Computed values

## tetragonal Zn3Pd in I4/mmm, neutral zinc-on-palladium antisite defect, 36 atoms/cell
r²SCAN+D3(BJ) results
density of states within about 0.4 eV of the Fermi level: 0.191 states/eV per atom

## tetragonal Sc3Ba4O10 in I4/mmm, barium-site strontium (12-fold site), substituted fraction x = 1/8
r2SCAN results
density of states within about 0.4 eV of the Fermi level: 0.961 states/eV per atom

## rhombohedral AuCoIr2La6 in R3, iridium-site platinum (next to 1 Co and 6 La), substituted fraction x = 1/6
r2SCAN results
density of states within about 0.4 eV of the Fermi level: 0.820 states/eV per atom

## rhombohedral CoCr3Nb2 in R-3m, cobalt-site copper, substituted fraction x = 1/4
optB86b-vdW results
density of states within about 0.4 eV of the Fermi level: 1.257 states/eV per atom

## monoclinic Au3Pd2La2 in C2/m
r2SCAN results
density of states within about 0.4 eV of the Fermi level: 0.454 states/eV per atom

## trigonal Al6CuNi3 in P3m1, aluminum-site gallium (site 1 of 6), dopant: Ga, 16.7%
r2SCAN results
density of states within about 0.4 eV of the Fermi level: 0.213 states/eV per atom

## tetragonal Hf5Si4 in P41212
HSEsol results
density of states within about 0.4 eV of the Fermi level: 0.397 states/eV per atom

## NiAs-type TiS
r²SCAN+rVV10 results
density of states within about 0.4 eV of the Fermi level: 0.589 states/eV per atom

## triclinic Zr2Hf3S6Te4 in P1, neutral sulfur-site vacancy (site 4 of 6), 30 atoms/cell
r2SCAN results
density of states within about 0.4 eV of the Fermi level: 0.376 states/eV per atom

## HfTi2NbN4 in P4mm, neutral Ti vacancy (site 1 of 2), 32-atom cell
HSEsol results
density of states within about 0.4 eV of the Fermi level: 0.292 states/eV per atom

## orthorhombic ZnPd14As in Amm2, neutral zinc-on-palladium antisite defect (site 2 of 7), 32 atoms/cell
r2SCAN results
density of states within about 0.4 eV of the Fermi level: 0.960 states/eV per atom

## tetragonal SnAuPd in I4mm, gold-site copper, substituted fraction x = 1/9
r²SCAN+SOC results
density of states within about 0.4 eV of the Fermi level: 0.352 states/eV per atom